ScVC2 (R-3m), -0.75% biaxial strain in the (0001) plane / r²SCAN+rVV10 / electronic density of states near the Fermi level (within about 0.2 eV): 0.186 states/eV per atom / mean magnitude of the group velocity on the Fermi surface: 4.752 10⁵ m/s